First-principles data

Si₂₃.₃Ta₈.₆O₆₈.₁ glass by a learned potential → density 3.506 g/cm³, number density 63.997 atoms/nm³, mean coordination of the cations 4.310
germanium-arsenic-tellurium glass (35 at.% Ge, 33 at.% As and 32 at.% Te) by r²SCAN+rVV10 (remark: a learned potential made the glass) → density 5.29 g/cm³
glassy cobalt-hafnium-niobium (78 at.% Co, 14 at.% Hf and 8 at.% Nb) by r²SCAN (remark: a learned potential made the glass) → density 10.2 g/cm³
germanium-tellurium-selenium glass (36 at.% Ge, 28 at.% Te and 36 at.% Se) by r²SCAN+rVV10 (remark: a learned potential made the glass) → density 4.856 g/cm³, Young's modulus 22.432 GPa, mean coordination 2.747, mean bond length 2.506 Å, formation energy -0.092 eV/atom